{"compound": "thermal ALD of ZrSi2 on Si-terminated ZrSi2(021) (axes c < a < b) from Zr(CH3)2Cp2, then SiHCl3, then H2", "system": "doses: 10 Pa for 2 s then 100 Pa for 10 s then 100 Pa for 10 s, with 5 s purges", "method": "a mean-field microkinetic model on RPBE//rev-vdW-DF2 (worse than guessing on published processes)", "remark": "this model missed its lab check; the model has no sink for the precursor's carbon, so any that stays limits growth; some by-products' volatility is assumed; saturation is unsure, as dense layers rebuild the surface; no growth of ZrSi2; that may be false, as this functional puts deposition too far uphill", "net growth per cycle of silicon at a deposition temperature of 100 °C [atoms/nm²]": 0.00, "net growth per cycle of zirconium at a deposition temperature of 100 °C [atoms/nm²]": 0.00, "net growth per cycle of silicon at a deposition temperature of 200 °C [atoms/nm²]": 0.00, "net growth per cycle of zirconium at a deposition temperature of 200 °C [atoms/nm²]": 0.00, "net growth per cycle of silicon at a deposition temperature of 300 °C [atoms/nm²]": 0.00, "net growth per cycle of zirconium at a deposition temperature of 300 °C [atoms/nm²]": 0.00}
{"compound": "amorphous In-Ga-Zn oxide (In:Ga:Zn = 1:3:2)", "system": "In atom (with a share of the trapped electrons; neighbours O at 2.20, 2.23, 2.25 and 2.27 Å; nearest metal Ga at 2.69 Å; 4.38 Å from the defect) at interstitial H (charge -1; as a hydroxyl; nearest metals Ga at 2.4 Å, Ga at 2.7 Å, Ga at 2.7 Å, Zn at 2.7 Å and Zn at 2.7 Å)", "method": "r2SCAN ΔSCF", "remark": "not checked against measurements; a learned potential made the glass; metals trap two of the electrons, and in HSE06 such forms are almost never as stable as charge +1; includes a lasting rearrangement of the glass; without the cell's charged background, about 0.2 eV higher per unit of positive charge", "XPS chemical shift ΔE_b of the In 3d level relative to its mean in the defect-free film [eV]": 0.03}
{"compound": "step Al(CH3CH(CH2)CH3)3* ⟶ Al(CH3CH(CH2)CH3)2* + CH3CH(CH2)CH3* over Al/Sc-terminated Al3Sc(111) bearing 6.9 × 10¹⁴ Br atoms cm⁻²", "system": "simulation cell of 2.03 nm² in the surface plane", "method": "rev-vdW-DF2", "Al–C distance in the transition state, breaking bond [Å]": 2.33, "ν‡ (magnitude of the imaginary frequency, fixed slab) [cm⁻¹]": 339, "net Bader charge on the adsorbate in the activated complex [e]": 0.13, "ΔE_ZPE‡ for the forward reaction [eV]": 0.01}
{"compound": "copper (Cu)", "space_group": "Fm-3m", "system": "ordered substitutional alloy with S occupying 1/16 of the Cu sites, Cu15S, no net charge, symmetry Im-3m, stretched along [110], other stresses zero", "method": "DFT-PBEsol", "tensile stress (true) at 1% extension [GPa]": 1.21, "tensile stress (true) at 2.5% extension [GPa]": 2.59, "tensile stress (true) at 5% extension [GPa]": 4.04, "tensile stress (true) at 6.2% extension [GPa]": 4.32, "tensile stress (true) at 7.5% extension [GPa]": 4.48, "tensile stress (true) at 8.8% extension [GPa]": 4.45}
{"compound": "Hf on Si's site near the interface of SiO2 on Si3N4", "system": "1.3 Å into the amorphous SiO2 from interface 2, at a site bonded to 1 N + 3 O, Fermi level at the VBM of amorphous Si3N4, against hcp Hf and Si", "method": "HISS", "remark": "one site in one model; a hybrid's energy for a metal is a doubtful reference; not checked against measurements", "E_f (q = 0) [eV]": -1.14}
{"compound": "Al(N(CH3)2)F(ad) dissociation to Al(N(CH3)2)(ad) + F(ad) over RuAl(110) (Al/Ru termination)", "method": "optB88-vdW//rev-vdW-DF2", "remark": "this method puts whole depositions too far uphill", "reaction energy with each species adsorbed separately [eV]": 0.93}
{"compound": "zinc-blende ZnSe", "space_group": "F-43m", "system": "Al on Zn's site next to interstitial H, charge 0, C3v symmetry", "method": "RPBE at r2SCAN's lattice", "bond length r(Al–H) at the defect centre (64-site cell, one-point Brillouin-zone sampling) [Å]": 1.630}
{"compound": "a-In-Zn-O (cation ratio In:Zn = 5:1)", "system": "O atom (bonded to 3 In and 1 Zn; 3.24 Å from the defect) at an O vacancy (charge +2; the missing O was bonded to 2 In and 1 Zn; nearest metals Zn at 2.3 Å, In at 2.3 Å, In at 2.5 Å, Zn at 3.0 Å and Zn at 3.1 Å)", "method": "HSE06 on r2SCAN geometries", "remark": "such values missed their lab check; a learned potential made the glass", "NQCC C_Q for ¹⁷O [MHz]": 2.70}
{"compound": "SiH3CH3* → CH3* + SiH3* on acac-precovered (1.9 nm⁻²) Ni/Si-terminated NiSi(111)", "system": "1.54 nm² cell, acac: acetylacetonate", "method": "r2SCAN+rVV10//rev-vdW-DF2", "remark": "the same calculation in rev-vdW-DF2 missed its lab check on clean surfaces' barriers; the clean surface was searched harder than the layer; only an estimate, as no saddle converged; the clean surface's cell may differ in width; it binds differently on the clean surface", "transition-state energy relative to that on the clean surface, both referenced to the gas phase [eV]": 0.19}
{"compound": "the intermediate in the aqueous cleavage of the Si-C bond of Si(OH)F2-CH3 (a cluster model of a low-k organosilicate) by OH⁻ with N(CH3)4⁺", "system": "3 further explicit waters, etchant at 1 mol/L, its parts already together, associative path; at this point: adduct", "method": "ωB97M-V/SMD//B3LYP-D4", "Wiberg bond order between the central Si and the leaving C": 0.76, "IAO atomic charge at the Si centre [e]": 1.85, "net atomic charge of the leaving C from IAO population analysis [e]": -0.93}
{"compound": "Si(100)-(2×1), with one H on each dimer atom", "system": "N atom (in C6H18N3V; bonded to 2 C and V; one of 3 alike) of the adsorbed product of the step Si-H* + V(NMe2)4 → Si-V(NMe2)3* + HNMe2, coverage 0.85 per nm²", "method": "HSE06 ΔSCF on r2SCAN+rVV10 geometries", "remark": "its lab check passed, but had no case like this; the product may have lower forms", "N 1s binding energy (referenced to the vacuum level of the adsorbate-free surface, calibrated to one measured line) [eV]": 402.63}
{"compound": "tantalum hemicarbide (Ta2C)", "space_group": "P-3m1", "system": "Cd atom occupying a Ta lattice site", "method": "optB86b-vdW on r2SCAN geometries", "remark": "not checked against measurements", "solution energy of Cd relative to bulk Cd and bulk Ta [eV]": 3.69}
{"compound": "gaseous PH(NEt2)2", "system": "name: bis(diethylamino)phosphine", "method": "ωB97M-V//ωB97X-D3(BJ)", "remark": "not checked against measurements", "VIE [eV]": 7.86, "IE_ad [eV]": 7.09}
{"compound": "fluorinated bixbyite Y2O3(111) at a bridging F coverage of 3.1 nm⁻²", "system": "C atom (in C5H7O2; bonded to 3 H and C; one of 2 alike) of reacted acetylacetone (enol) (split into C5H7O2 (on Y) and H (on O)), adsorption density 0.52 nm⁻²", "method": "HSE06 ΔSCF on r2SCAN+rVV10 geometries", "remark": "not checked against measurements; other products may be lower", "ΔBE(C 1s) relative to the C bonded to 3 H and C in gaseous acacH, average of 2 such atoms [eV]": -0.99}
{"compound": "TS of the protolysis GeH2I2(g) + HI(g) → GeHI3(g) + H2(g)", "system": "singlet PES", "method": "ωB97X-D3(BJ)", "interatomic distance of the nascent H-H bond [Å]": 0.89, "Mayer bond order of the forming H-H bond": 0.49}
{"compound": "trimolybdenum silicide (Mo3Si)", "space_group": "Pm-3n", "system": "Pt diffusion by exchange with a vacancy, occupying the Mo lattice site, associated with a missing Mo atom", "method": "optB86b-vdW on r2SCAN geometries", "remark": "not checked against measurements", "E_b(solute–vacancy), with E_b > 0 for attraction [eV]": 1.27}
{"compound": "monoclinic zirconia", "space_group": "P2_1/c", "system": "Ni atom occupying a Zr lattice site, charge state 0, total spin 1, approximate point group C1", "method": "PBEsol on HSE06 geometries", "remark": "a lower, rearranged state exists; not a gapped ground state in this method", "total spin-up minus spin-down population of the Ni atoms [electrons]": 0.91, "total spin-up minus spin-down population of the O atoms [electrons]": 1.09, "total spin-up minus spin-down population of the Zr atoms [electrons]": -0.01}
{"compound": "the reaction CH3OH* → CH3* + OH* on Ru(0001) precovered with 9.8 CO per nm²", "system": "1.02 nm² cell", "method": "r2SCAN+rVV10//rev-vdW-DF2", "remark": "the same calculation in rev-vdW-DF2 missed its lab check on clean surfaces' barriers; the barrier may be too high, as the path starts above the reactants' lowest state", "activation energy from the adsorbed reactant [eV]": 2.04, "transition-state energy relative to the separately adsorbed products [eV]": 2.54, "transition-state energy relative to the gas-phase reactant [eV]": 0.83, "transition-state energy relative to that on the clean surface, both referenced to the gas phase [eV]": -0.08}
{"compound": "bare Ir(111) surface", "system": "C atom (in C7H9Ru; bonded to 2 H and 2 C) of the adsorbed product of the step Ru(EtCp)2 → Ru(EtCp)* + EtCp*, adsorption density 0.98 nm⁻²", "method": "r2SCAN on r2SCAN+rVV10 geometries", "remark": "the product may have lower forms", "Q_Bader of C (ground state) [e]": 0.06, "q_Bader(C) with the core hole (hole charge included) [e]": -1.08, "number of electrons gained by the adsorbate on core-hole formation from Bader analysis, which overestimates the charge transfer": 0.69}
{"compound": "a-In-Ga-O (cation ratio In:Ga = 1:2)", "system": "O atom (bonded to 2 In and 1 Ga; 3.50 Å from the defect) at an O vacancy holding two H (charge 0; as two H on metals; the missing O was bonded to 3 Ga; nearest metals Ga at 1.9 Å, Ga at 2.3 Å, Ga at 2.4 Å, Ga at 2.9 Å and Ga at 3.0 Å)", "method": "HSE06 on r2SCAN geometries", "remark": "such values missed their lab check; a learned potential made the glass", "NQCC C_Q for ¹⁷O [MHz]": 3.75}
{"compound": "AlN(10-10) with one NH2 on each surface Al atom and one H on each surface N atom", "system": "Al atom (in C2H8AlN2; bonded to N and C, and to 2 N of the surface) of the adsorbed product of the step N-AlEt2* + N2H4 → N-AlEt(NHNH2)* + C2H6 (earlier: AlEt3 monomer binds at N-H and loses Et as C2H6), adsorption density 1.08 nm⁻²", "method": "HSE06 ΔSCF on r2SCAN+rVV10 geometries", "remark": "its lab check passed, but had no case like this; its calibration, in a metal, may not carry over; the product may have lower forms", "Al 2p3/2 binding energy (referenced to the vacuum level of the adsorbate-free surface, calibrated to one measured line) [eV]": 77.15}
{"compound": "SiI3CH3 adsorbed on the Si/Ti termination of Ti5Si3(0001)", "method": "rev-vdW-DF2", "remark": "the program warned about an electronic state; some starts fell apart, so it may be short-lived", "shortest I–Ti bond length between adsorbate and surface [Å]": 2.90, "C–H bond length in the adsorbate [Å]": 1.10, "C–Si bond length in the adsorbate [Å]": 1.88, "largest Si-I bond length inside the adsorbate [Å]": 2.53}
{"compound": "amorphous 1:1:2 indium-gallium-zinc oxide", "system": "O atom (bonded to 1 Ga and 3 Zn; 3.01 Å from the defect) at an O vacancy holding two H (charge +2; as one H on metal and a hydroxyl; the missing O was bonded to 1 In, 1 Ga and 2 Zn; nearest metals Zn at 2.0 Å, Zn at 2.0 Å, In at 2.2 Å, Ga at 2.4 Å and Zn at 3.4 Å)", "method": "LAK on r2SCAN geometries", "remark": "such values missed their lab check; a learned potential made the glass", "NQCC C_Q for ¹⁷O [MHz]": 3.28}
{"compound": "HfZrO4", "space_group": "Pc", "system": "Sr on Hf's site next to W on Hf's site, polar orthorhombic phase, Hf and Zr in alternate (001) planes, charge -2, spin 1, about C1 symmetry, nucleus: Hf with 7 O at 2.04 to 2.24 Å, 3.47 Å from the atom with the most spin", "method": "hybrid DFT (HSE06)", "spin density integrated over the atom's Voronoi cell [electrons]": 0.004, "d-projected spin magnetization within the atom's PAW sphere [electrons]": 0.003}
{"compound": "bilayer of BiTeBr (Te-Bi-Br from the bottom) in AbC BcA stacking", "system": "stacking listed bottom to top, anions in uppercase", "method": "optB86b-vdW", "remark": "not checked against measurements", "E_VBM − E_vac (top side) [eV]": -6.627, "CBM vs. vacuum (top surface) [eV]": -5.615}
{"compound": "the reaction HCHO* → HCO* + H* on Rh(111) precovered with 2.5 Me-amd per nm²", "system": "1.57 nm² cell, Me-amd: N,N'-dimethylacetamidinate", "method": "optB88-vdW//rev-vdW-DF2", "remark": "the same calculation in rev-vdW-DF2 missed its lab check on clean surfaces' barriers", "activation energy from the adsorbed reactant [eV]": 0.19, "transition-state energy relative to the separately adsorbed products [eV]": 0.65}
{"compound": "α-TeO2", "space_group": "P41212", "system": "Gd on Te's site", "method": "DFT (r2SCAN)", "QTAIM charge of the Gd atom with the defect in the +2 charge state [e]": 2.28, "QTAIM charge of the Gd atom with the defect in the +1 charge state [e]": 2.30, "QTAIM charge of the Gd atom with the defect in the -1 charge state [e]": 2.27}
{"compound": "amorphous 10:1:1 indium-gallium-zinc oxide", "system": "In atom (bonded to 6 O at 2.11 to 2.34 Å), defect-free, melt-quenched sample 7", "method": "DFT (r2SCAN)", "remark": "such values missed their lab check, which had only other elements; a learned potential made the glass", "C_Q(¹¹⁵In) [MHz]": 228, "electric field gradient asymmetry parameter": 0.70}
{"compound": "the gas-phase reaction Ti(vinyl)(OMe)3 → Ti(OMe)3 + vinyl", "method": "a collision-limit estimate on ωB97M-V//PBE0-D3(BJ)", "remark": "not checked against measurements", "maximum possible log10 k∞ at 200 °C, k∞ in s⁻¹": -9.4, "maximum possible log10 k∞ at 300 °C, k∞ in s⁻¹": -4.3, "maximum possible log10 k∞ at 400 °C, k∞ in s⁻¹": -0.8}
{"compound": "Si–O bond-breaking reaction in the etching of SiO2 by aqueous OH⁻ with N(CH3)4⁺, modeled by the Si(OSiH3)3-OSiH3 cluster", "system": "associative reaction path, 1 M etchant as a preformed complex, 3 added explicit waters", "method": "PBE0-D3(BJ)/SMD//B3LYP-D4", "remark": "this method missed its lab check", "relative Gibbs energy of the pre-reactive complex (25 °C, separated reactants as zero) [kJ/mol]": 30.1, "G(TS1) − G(separated reactants) for Si–O formation at 25 °C [kJ/mol]": 56.1, "free energy of the adduct intermediate relative to the isolated reactants at 25 °C [kJ/mol]": 6.0, "G(TS2) − G(separated reactants) for the Si–O bond-breaking step at 25 °C [kJ/mol]": 32.7, "ΔG_PC relative to isolated reactants (T = 25 °C) [kJ/mol]": -20.6}
{"compound": "monoclinic hafnium oxide", "space_group": "P2_1/c", "system": "interstitial H next to a Nb atom occupying a Hf lattice site, charge -1, spin 1/2, about C1 symmetry, nucleus: Nb with 1 H at 1.76 Å and 7 O at 2.08 to 2.32 Å, part of the defect and with the most spin", "method": "r2SCAN on HSE06 geometries", "remark": "transition-metal guests' couplings missed their lab check; the orbital term is left out, and may be large; in a test radical the isotropic part was over 25% off the all-electron value", "dipolar ⁹³Nb hyperfine coupling T (A∥ = A_iso + 2T) [MHz]": -88.1}
{"compound": "the reaction cyclo[CH(SiI2)CHCHCHCH]* → (Cp)* + SiI2* on Co/Si-terminated CoSi2(110)", "method": "harmonic transition-state theory on optB88-vdW//rev-vdW-DF2", "remark": "the same calculation in rev-vdW-DF2 missed its lab check on barriers; further bonds break past the saddle", "log10 of the rate constant of the forward reaction in s⁻¹ at 200 °C": 5.2, "log10 of the rate constant of the forward reaction in s⁻¹ at 300 °C": 6.6, "log10 of the rate constant of the forward reaction in s⁻¹ at 400 °C": 7.5}